Stillinger-Weber (force field) predicts that CdHgSeTe [#25] has a V/N of 30.8 A^3/atom.
PET-MAD-S 1.6 (machine-learned potential) predicts that TaNbS₂F₄ [#123] (SL with (m, n) = (2, 2)) has a V/N of 19.5 A^3/atom.